DFT results

compound	symmetry	system	functional	remark	result
an isolated pair of neutral Ne and Rh atoms	-	lowest electronic state found, relative to the separate atoms	scalar-relativistic CCSD(T)	not checked against measurements	interaction energy (1.3 Å apart) 18.27 eV; interaction energy (1.4 Å apart) 11.56 eV; interaction energy (1.5 Å apart) 7.356 eV; interaction energy (2 Å apart) 1.071 eV; interaction energy (2.2 Å apart) 0.516 eV; interaction energy (2.4 Å apart) 0.265 eV
BCl2/Ni(111) adsorption system	-	-	rev-vdW-DF2	this method missed its lab check	formation energy (against HCl(g), BH3(g) and H2(g)) -2.88 eV
amorphous InGaZnO4 with 6.9 OH/nm²	-	inhibitor layer of (dimethylamino)trimethylsilane (bound by SiMe3(NMe2) + H* → SiC3H9* + C2H7N), in-plane cell area 1.16 nm², areal density of 0.9 molecules/nm²	r2SCAN+rVV10	one patch of a glass that a learned potential made; the slab has a lower form	highest occupied level of the slab (relative to vacuum) -5.90 eV; lowest unoccupied level of the slab (relative to vacuum) -4.04 eV
gaseous [Mo(NMe2)5]2	-	-	r2SCAN-D4//PBE0-D3(BJ)	a ground state's spin is unsure	energy of the broken-symmetry singlet relative to the triplet 0.0 kJ/mol
H2 adsorbed on Ru(0001) precovered with 6.9 Cl per nm²	-	1.02 nm² cell	optB88-vdW//rev-vdW-DF2	the same calculation in rev-vdW-DF2 missed its lab check on clean surfaces; it may split as it lands; it binds differently on the clean surface	change in adsorption energy from the clean surface (positive if weaker) 0.37 eV
bulk Cu	Fm-3m	etch reaction Cu(s) + HCl(g) + CNCH3(g) → CuCl(CNCH3)(g) + 0.5 H2(g)	r2SCAN+rVV10	-	overall reaction energy per atom removed -0.28 eV
gaseous F2	-	N2 bath gas at 100 Pa, reactant at 10 Pa	unimolecular rate theory on ωB97M(2)//PBE0-D3(BJ)	the same calculation in ωB97M-V missed its lab check on main-group rates	log10 of an upper bound on the total one-step unimolecular decomposition rate in s⁻¹ (100 °C) -13.1; log10 of an upper bound on the total one-step unimolecular decomposition rate in s⁻¹ (200 °C) -8.9; log10 of an upper bound on the total one-step unimolecular decomposition rate in s⁻¹ (300 °C) -6.2; log10 of an upper bound on the total one-step unimolecular decomposition rate in s⁻¹ (400 °C) -4.2; temperature at which an upper bound on the total one-step unimolecular decomposition rate reaches 0.01 s⁻¹ 575 °C
Si–N bond cleavage by aqueous OH⁻ in the silicon nitride cluster model Si(NH2)2F-NHSiH3	-	plus 2 explicit H2O, etchant conc. 1 M, proceeding associatively	LC-ωPBE-D3(BJ)/SMD//B3LYP-D4	this method missed its lab check; ωB97M-V's Si-N barriers are far below those from measured etch rates	Gibbs energy barrier at 25 °C (largest rise from the reactants or any minimum reached first) 57.3 kJ/mol; log10 of the Eyring rate per bond in s⁻¹ (25 °C, 1 mol/L of etchant) 2.8
elementary step MoOI3* + * → MoI3* + O* on Mo(110)	-	-	rev-vdW-DF2	this method puts whole depositions too far uphill; a bond is so stretched that an adsorbate may be little more than its pieces	reaction energy (each species adsorbed separately) -0.43 eV
gas-phase reaction MoCpH(CO)3 + NH3 → MoCp(NH2)(CO)3 + H2	-	-	PBE0-D3(BJ)	-	magnitude of the transition state's imaginary frequency 1143 cm-1; N-H distance in the transition state (breaking bond) 1.479 Å; Mo-H distance in the transition state (breaking bond) 1.930 Å; H-H distance in the transition state (forming bond) 0.950 Å; Mo-N distance in the transition state (forming bond) 2.114 Å
an interstitial H2 molecule in amorphous In-Zn oxide (In:Zn = 5:1)	-	-	HSE06 (relaxed in HSE06)	a learned potential made the glass; not checked against measurements	standard deviation over sites beside voids of the lowest single-hop barrier (charge 0, from H2 to one H on metal and a hydroxyl) 0.23 eV; standard deviation over sites beside voids of the lowest single-hop barrier (charge 0, H2 moves to another place) 0.47 eV
α-quartz SiO2(0001) with 9.7 geminal silanols per nm²	-	etch step (*O)2SiF2 + HCl(g) → (*O)SiClF2 + *OH (HCl breaking the Si-O back bond), 1.44 nm² cell	r2SCAN+rVV10	this method missed its lab check on barriers; a higher saddle may lie on the way; the saddle covers only a later part of the step	activation barrier (from the adsorbed state) 1.66 eV; transition-state energy (relative to the separated reactants) 1.12 eV
cubic IrAl	Pm-3m	freestanding 0.64-nm-thick (110)-oriented thin film, 3-atomic-layer slab, ordered H adsorption on the top side at a coverage of 7.9 × 10¹⁴ atoms/cm², conduction along [001] at 300 K	r2SCAN	not checked against measurements	ballistic conductance per width (Fermi level shifted by -0.2 eV) 7.62 G₀/nm; ballistic conductance per width (Fermi level shifted by -0.1 eV) 7.94 G₀/nm; ballistic conductance per width (Fermi level shifted by +0.1 eV) 6.52 G₀/nm; ballistic conductance per width (Fermi level shifted by +0.2 eV) 6.08 G₀/nm
elementary step CH3* + * → CH2* + H* on Ir(211)	-	-	harmonic transition-state theory on rev-vdW-DF2	this method missed its lab check on barriers	log10 of the forward rate constant in s⁻¹ (200 °C) 12.1; log10 of the forward rate constant in s⁻¹ (300 °C) 12.3; log10 of the forward rate constant in s⁻¹ (400 °C) 12.5; log10 of the backward rate constant in s⁻¹ (300 °C, per site at unit coverages) 7.8
exchange reaction MoO2Cl2(g) + SiH3N(CH3)2(g) → MoO2(N(CH3)2)Cl(g) + SiH3Cl(g)	-	-	transition-state theory with Eckart tunneling on PBE0-D3(BJ)//ωB97X-D3(BJ)	not checked against measurements	log10 of the rate constant in cm³ molecule⁻¹ s⁻¹ (100 °C, high-pressure limit) -18.7; log10 of the rate constant in cm³ molecule⁻¹ s⁻¹ (200 °C, high-pressure limit) -18.2; log10 of the rate constant in cm³ molecule⁻¹ s⁻¹ (300 °C, high-pressure limit) -17.8; log10 of the rate constant in cm³ molecule⁻¹ s⁻¹ (400 °C, high-pressure limit) -17.5
gas-phase oxidative-addition pathway from Ru(C6H6) + HCl to RuH(C6H6)Cl	-	-	PW6B95-D3(BJ)//ωB97X-D3(BJ) (ωB97X-V for some structures)	the same calculation in ωB97M-V missed its lab check on activation energies; spin-contaminated	activation enthalpy at 298 K (from separated reactants, singlet path) -8.9 kJ/mol